DFT results

[the study of a defect (r²SCAN+rVV10, against HSE06's band edges)] Al4Sb3As (P-43m), V on Al's site: E_form (mid-gap Fermi level, growth conditions favoring the defect) = 1.47 eV